DFT results

a regular Zn-O bond near the interface of amorphous Al2O3 on amorphous InGaZn4O7, 0.2 Å into the amorphous Al2O3 from interface 1, total charge 0, reaction: among the atoms of Zn-O + HF, a step that breaks Zn-O, O-H, O-Al, Al-O, Al-O, Al-O, Al-O and F-H and forms Ga-O, O-Al, O-Al, O-Al, Al-O, Al-F, Al-O, Al-O, Al-O, Al-F, Al-O and O-H / DFT (r2SCAN) (remark: one path at one site in one model; an end point may not be fully relaxed; the path dips below its start; not checked against measurements) / energy of the initial state with respect to the neutral site plus free HF: 0.21 eV
host Ga-O bond close to the interface of an amorphous HfO2 film on amorphous InGa3Zn2O8, 2.2 Å into the amorphous InGa3Zn2O8 from interface 1, total charge 0, reaction: Ga-O + HF → Ga-F + H-O / DFT (r2SCAN) (remark: one path at one site in one model; the bonds that change differ from those named; an end point may not be fully relaxed; the path dips below its start; not checked against measurements) / energy of the initial state with respect to the neutral site plus free HF: -0.30 eV
O vacancy near the SiO2/Si0.75Ge0.25(001) interface, with Si0.75Ge0.25 strained to Si, 0.1 Å into the amorphous SiO2 from interface 1, total charge 0, reaction: Si-Si + HF → Si-F + H-Si / HISS (remark: one path at one site in one model; not checked against measurements) / energy of the initial state with respect to the neutral site plus free HF: 0.02 eV / relative energy of the transition state (zero: separated neutral site and HF gas molecule): 1.86 eV / relative energy of the final state (zero: separated neutral site and HF gas molecule): -1.46 eV
host In-O bond close to the interface of an amorphous Al2O3 film on amorphous InGaZnO4, 2.0 Å into the amorphous InGaZnO4 from interface 1, total charge 0, reaction: among the atoms of In-O + HF, a step that breaks In-O, In-O, In-O, In-O, Zn-O, O-Al and O-H and forms In-O, In-O, In-F, In-O, O-Al, O-Al and O-H / DFT (r2SCAN) (remark: one path at one site in one model; not checked against measurements) / energy of the initial state with respect to the neutral site plus free HF: -0.97 eV / relative energy of the final state (zero: separated neutral site and HF gas molecule): -1.51 eV